First-principles data

According to r2SCAN, IrO2 (P42/mnm) (rutile-type structure, in shear on (110) along [001], other stresses relaxed) (remark: not checked against measurements; approximate; only a few wavevectors were tested) has a true stress at the first instability (an elastic one) of 29.5 GPa and an engineering shear strain at the first instability of 28.6 %. At the r2SCAN level, columbium carbide (NbC) (#225) (in shear on (110) along [1-10], other stresses relaxed) (remark: not checked against measurements; approximate; only a few wavevectors were tested) shows a true stress at the first instability (by a soft phonon) of 23.0 GPa and an engineering shear strain at the first instability of 9.3 %. According to r2SCAN, iron monoaluminide (FeAl) (#221) (in tension along [100], other stresses relaxed) (remark: not checked against measurements; a lower, probably false magnetic state was set aside; run without spin, though a magnetic state lies lower at the highest stress; approximate; only a few wavevectors were tested) has a true stress at the first instability (by a soft phonon) of 9.30 GPa and an engineering tensile strain at the first instability of 5.4 %.